Computed values

With r2SCAN ΔSCF on r2SCAN+rVV10 geometries, we obtain for a surface Pd atom (bonded to 9 Pd, and to N of the adsorbate; 0.1 Å above the adsorbate-free surface's top heavy atom; one of 2 alike) beside the adsorbed product of the step N2H4 → NHNH2* + H* (N2H4 dissociates at a bond to H) on clean (111) surface of palladium (coverage 0.95 × 10¹⁴ cm⁻²) (remark: the product may have lower forms) a Pd 3d5/2 binding energy (referenced to the Fermi level, calibrated to one measured line) of 335.57 eV, a ΔBE(Pd 3d5/2) vs. the substrate peak of 0.48 eV, an initial-state contribution to the Pd 3d5/2 core-level shift relative to the substrate peak of 0.30 eV and a core-hole screening contribution to the Pd 3d5/2 BE shift relative to the substrate signal of 0.18 eV.